Simulation summary

Experiment gives unstrained CdS (wurtzite, P63mc) an electron mass of 0.205 m_e (single crystal, exciton magneto-absorption). With LDA, we obtain for CdS (cadmium monosulfide) in R3m (+3% strain along [1-100], no Poisson relaxation) an average electron effective mass of 0.12 m_0.